GeTe (#160), polar rhombohedral structure, in compression along [2-1-10], other stresses relaxed by DFT (r2SCAN) -> true compressive stress at 12% compression 7.43 GPa